First-principles data

formula & symmetry & case & functional & remark & surface formation energy [J m-2] \\
\hline
(02$\bar{2}$1) La$_3$AsS$_3$ surface & R3c & - & r2SCAN & may be polar & 0.81 \\
(001) Cd$_{14}$TiTe$_{16}$ surface & P$\bar{4}$2$_1$m & - & r²SCAN+rVV10 & - & 0.32 \\
(10$\bar{1}$) AgMg$_3$PdVO$_4$(PO$_4$)$_2$ surface & C2/c & - & r²SCAN+rVV10 & - & 1.05 \\
(001) Cs$_8$Pb$_7$HgBr$_{24}$ surface & P$\bar{1}$ & - & r²SCAN+rVV10 & - & 0.22 \\
CuAl2Cr3S8 & R3m & (11-23) surface & r2SCAN & - & 0.77 \\
YAu2 & I4/mmm & (110) surface & r2SCAN & - & 1.00 \\
(110) Mg$_8$Rh$_5$ surface & Fd$\bar{3}$m & - & r2SCAN & - & 1.34 \\
(100) BaCa$_4$Cu$_2$N$_4$ surface & P4/ncc & - & r2SCAN & - & 0.78 \\
(0001) GeSi$_7$C$_8$ surface & P3m1 & - & r2SCAN & may be polar & 3.84 \\
(01$\bar{2}$) GaAl$_4$Cr$_2$V$_5$O$_{18}$ surface & P$\bar{1}$ & - & r2SCAN & - & 1.60 \\
(112) Co$_2$TaGe surface & I4/mmm & - & r2SCAN & - & 1.74 \\
(0001) TbCoP surface & P6$_3$/mmc & without spin polarization & r2SCAN & - & 1.81 \\